Computed values

alpha-GeSe, Sn_Se defect | DD-RSH-CAM (remark: a charge may not be stable) | classical barrier to nonradiative capture (hole capture at charge -1) 0.60 eV